- a single Co adatom on Cu(100) with Sn in a quarter of its top layer: r²SCAN+rVV10 (remark: not checked against measurements; the adatom is metastable, as it's lower once it enters or rearranges the surface; the added element's arrangement is assumed) ΔE_hop, easy direction 0.560 eV, E_a for exchange with a surface atom 0.428 eV
- amorphous phase of AlN, reaction Al-N + NH3 → Al-NH2 + H-N of one molecule with one Al-N bond, one typical site with d(Al–N) = 1.84 Å, CN(attacked Al) = 4 N, CN(leaving N) = 4 Al, ∠Al–N–Al = 85°, 126° and 129° to this bond: rev-vdW-DF2 on r²SCAN+rVV10 geometries (remark: not checked against measurements; a learned potential made the glass; other bonds change too; the search is unsure in glasses with a metal; includes a lasting rearrangement of the glass) pre-reactive complex energy relative to the separated reactants (free molecule and empty glass) 2.48 eV
- amorphous In-Ga-O with In:Ga = 1:2, In atom (with a share of the trapped electrons; neighbours O at 2.02, 2.12 and 2.19 Å; nearest metal Ga at 2.54 Å; 2.08 Å from the defect) at an O vacancy (charge 0; the missing O was bonded to 1 In and 2 Ga; nearest metals Ga at 1.4 Å, Ga at 2.0 Å, In at 2.1 Å, Ga at 3.4 Å and Ga at 3.4 Å): HSE06 ΔSCF on r²SCAN geometries (remark: not checked against measurements; a learned potential made the glass) E_B(In 3d) − ⟨E_B(In 3d, defect-free film)⟩ -0.32 eV
- gas-phase reaction CH3C(CH2)NC(CH3)NCCH2 → CH3C(CH2)NCCH2 + CH2CNH: optB88-vdW//PBE0-D3(BJ) (remark: the same calculation in ωB97M-V missed its lab check on main-group barriers) activation enthalpy at 298 K (one step) 204.8 kJ/mol
- Langmuir–Hinshelwood step cyclo[C(CH2)CHCHCHCHCH](a) + O(a) → cyclo[C(CH)CHCHCHCHCH](a) + OH(a) over Mo(110): r²SCAN+rVV10//rev-vdW-DF2 (remark: not checked against measurements) reaction energy relative to isolated adsorbed species, without coadsorbate interactions 1.02 eV
- cubic yttrium oxide, vanadium substitutional on yttrium, 24d Wyckoff site with 6 oxygen neighbors, average site–O distance 2.28 Å: DD-RSH-CAM d_min(V–O), q = +2 1.71 Å, displacement of V from the lattice site in charge state +2 0.29 Å, d_min(V–O), q = +1 1.85 Å, displacement of V from the lattice site in charge state +1 0.06 Å, d_min(V–O), q = 0 2.07 Å, displacement of V from the lattice site in charge state 0 0.02 Å
- rock salt GaN with Y on 8.33% of the cation sites, stress-free, one quasi-random Ga44Y4N48 cell: r²SCAN (remark: the same calculation in r2SCAN+rVV10 missed its lab check) energy above the wurtzite phase 800.3 meV per formula unit
- iridium(III) iodide (IrI3) (Fddd): optB88-vdW//rev-vdW-DF2 (remark: not checked against measurements) ΔH_f(298 K) from Ir(s) and I2(g, 1 bar), harmonic approximation -0.467 eV per atom
- single Al atom adsorbed on Si(111) with a monolayer of Cl (one atop each top-layer Si atom): r²SCAN+rVV10 (remark: may depend on the cell and k-mesh) d_min(adatom–Cl) at the lowest-energy adsorption site 2.61 Å, z_ad − z_top(clean) at the lowest-energy site 1.43 Å, absolute Hirshfeld spin moment of the adatom at its most stable site 0.00 μ_B
- the reactant complex of the gas-phase reaction MoOF4 + Si(NH2)4 → MoO(NH2)F3 + SiF(NH2)3, singlet; second reactant: a molecular model of an amino group; surface modeled: silicon nitride: ωB97X-D3(BJ) separation of the silicon and fluorine atoms between which the reaction forms a bond 3.10 Å, Si-F MBO (bond formed on reaction) 0.02
- In-Ga-Zn oxide (amorphous, 1:2:1 metal atomic ratio), O atom (bonded to 3 Ga at 1.85 to 1.92 Å), melt-quench model no. 2, without defects: r²SCAN (remark: such values missed their lab check; a learned potential made the glass) NQCC C_Q for ¹⁷O 4.10 MHz, quadrupolar asymmetry parameter η_Q 0.80
- cyclo[CH2CH2CH2CHCH]* ⟶ cyclo[CH2CH2CHCHCH]* + H* on Al3Ta(110) with Al termination: optB88-vdW//rev-vdW-DF2 (remark: the same calculation in rev-vdW-DF2 missed its lab check) intrinsic activation energy of the surface step, from the adsorbed reactant 1.19 eV, E_a,app (from the gas-phase reactant) 0.50 eV
- gas-phase reaction SbI3 → SbI2 + I: PBE0-D3(BJ) R(Sb-I_LG) in the reactant, LG = leaving group 2.716 Å, total Mayer-Wiberg bond order to the leaving ligand 0.96, reciprocal of the compliance constant of the bond that breaks 142 N/m, q_Bader(leaving ligand) in the reactant -0.33 e, bond snapping energy (electronic, unrelaxed fragments) 235 kJ/mol
- supported W_2 cluster on hydroxylated α-Al2O3(0001) at a bridging-OH density of 15.3 nm⁻², adsorbed without reacting with the surface: HSE06+D3(BJ)//r²SCAN+rVV10 (remark: the same calculation in r2SCAN+rVV10 missed its lab check; may include a change of the surface itself; rests on an intact structure that is metastable against reacting with the surface; the flat form isn't level) energy of the heaped or upright form less the flat-lying form -0.14 eV
- bromellite (beryllium oxide), Cu_i, using elemental reference phases for the atomic chemical potentials: rev-vdW-DF2 with HSE06 band edges (remark: a lower state may be missing; not checked against measurements) formation energy ΔE_f with the Fermi level at the center of the bandgap 8.26 eV, most stable charge state with the Fermi level at midgap 1 e
- the gas-phase reaction Al(CH3)3 + Si(OH)3(Si(OH)3) → Al(Si(OH)3)(CH3)2 + Si(OH)3(CH3), second reactant: a molecular model of an oxygen vacancy, which is an Si-Si bond; surface modeled: silica: PBE0-D3(BJ)//ωB97X-D3(BJ) (remark: not checked against measurements; the pair has a much lower bound form, so the molecule may stay on the site instead) enthalpy of reaction at 298 K -8.6 kJ/mol
- clean W(110) surface, Cl atom (in AlCl; bonded to Al) of reacted AlCl3 (split into AlCl (on W) and 2 × Cl (on W)), surface coverage 0.88 nm⁻²: PBEsol ΔSCF on r²SCAN+rVV10 geometries (remark: not checked against measurements; other products may be lower; a charge-transfer final state, so the main line may lie higher) Cl 2p3/2 XPS chemical shift referenced to Cl bonded to Al in the free AlCl3 molecule after addition of the adsorbate-free surface's work function -2.78 eV
- a free neutral Ti atom, lowest spin-unrestricted state found: scalar-relativistic Hartree-Fock net number of unpaired spins 2
- In-Ga-Zn oxide (amorphous, 2:1:2 metal atomic ratio), O atom (neighbours Zn at 1.95 Å (which has 4 O), Zn at 1.97 Å (5 O), Zn at 1.98 Å (3 O), In at 2.21 Å (4 O); 2.68 Å from the defect) at interstitial H (charge -1; as H on metal; nearest metals Zn at 1.6 Å, In at 2.0 Å, Zn at 2.8 Å, Zn at 3.5 Å and Zn at 3.6 Å): r²SCAN (remark: such values missed their lab check; a learned potential made the glass; usually not the lowest form at this charge) NQCC C_Q for ¹⁷O 3.10 MHz, quadrupolar asymmetry parameter η_Q 0.60
- Mo on W's site beside O on Se's site in free-standing monolayer 2H-WSe2: dielectric-dependent range-separated hybrid r²SCAN (remark: such values missed their lab check) trap level E_t − E_v (0/−) 2.46 eV, trap depth E_c − E_t (0/−) 0.12 eV, CTL (0/-1) w.r.t. vacuum -3.31 eV
- HF + SiH(OH)2(NHSiH3) → SiH3(NH2) + SiHF(OH)2 (in water), undissociated species, c = 1 mol/L, pure H2O as implicit solvent only: PBE0-D3(BJ)/SMD//B3LYP-D4 (remark: checked against only a few measurements; the continuum hydrates HF too weakly) free energy of reaction ΔG_r (T = 25 °C) -69.2 kJ/mol
- gas-phase reaction NiHI → Ni + HI: transition-state theory on ωB97M(2)//PBE0-D3(BJ) (remark: not checked against measurements; the saddle lies below the separated products; spin-orbit coupling is treated only roughly; a ground state's spin is unsure) log10 k∞ (s⁻¹) at 200 °C -8.0, log10 k∞ (s⁻¹) at 300 °C -4.0, log10 k∞ (s⁻¹) at 400 °C -1.3
- clean NiSi(010) with adsorbed WOCl4, face indexed in Pnma with b the shortest axis, coverage 0.89 per nm², reacted: split into WOCl3 (on Ni and Si) and Cl (on Si), 1 W-Cl bond opened: r²SCAN+rVV10 (remark: not checked against measurements; the thin slab distorts; the surface is metastable, as it has a lower form; other products may be lower) adsorption energy of the reacted state relative to the gas-phase molecule (negative if exothermic) -3.82 eV
- oxidative attack of aqueous HO2⁻ on the Ge–Si bond of the GeH2(OH)–SiH3 cluster model of SiGe, 3 additional explicit water molecules, 1 M etchant, stepwise oxidation: ωB97M-V/SMD//B3LYP-D4 (remark: this method missed its lab check; ωB97M-V's barriers for Ge and SiGe are far above those from measured etch rates) gas-phase electronic contribution to the activation free energy at 25 °C -104.5 kJ/mol, implicit solvation term in ΔG‡ (25 °C) 77.1 kJ/mol, ZPE contribution to ΔG‡ at 25 °C 7.6 kJ/mol, thermal enthalpy correction to ΔG‡ (excluding ZPE) at 25 °C -1.4 kJ/mol, −TΔ‡S (25 °C) 54.8 kJ/mol